DFT results

A pair made of a magnesium dopant on a silicon site and a boron dopant on a silicon site in 4H-SiC (4H polytype, charge -1, spin 1, on the quasi-cubic site of Si and the quasi-cubic site of Si, about C1 symmetry, nucleus: Si with 4 C at 1.88 to 1.90 Å, 1.88 Å from the atom with the most spin) was studied in PBEsol on HSE06 geometries (remark: the ground state is unsure; the isotropic part lacks core polarization), where its Si-29 contact hyperfine constant equals 11.9 MHz and its anisotropic ²⁹Si hyperfine constant b (A∥ = a + 2b) equals -0.76 MHz.